Calculated properties

HSE06 run on ordered Mg0.8Cd0.2Te (R3m) finished: calculated least direct gap = 2.53 eV
HSE06 run on Pb2YSbO6 (C2/c) finished: calculated least direct gap = 3.92 eV
HSE06 run on half-Heusler ScRhTe finished: calculated least direct gap = 1.06 eV
HSE06+D3 run on ZnInAsS (R3m) finished: calculated least direct gap = 0.96 eV, density = 5.07 g/cm³, energy above competing phases = 110 meV/atom